Simulation summary

According to r2SCAN meta-GGA, an O atom (bonded to 1 Ga and 2 Zn; 3.41 Å from the defect) at interstitial H (charge +1; as a hydroxyl; nearest metals Ga at 2.5 Å, Ga at 2.7 Å, In at 2.8 Å, Ga at 3.3 Å and Ga at 3.9 Å) in amorphous InGaZnO4 with a low mass density of 4.75 g cm⁻³ (remark: such values missed their lab check; a learned potential made the glass; includes a lasting rearrangement of the glass) has a quadrupole coupling C_Q of ¹⁷O of 4.59 MHz and a field-gradient asymmetry η of 0.46.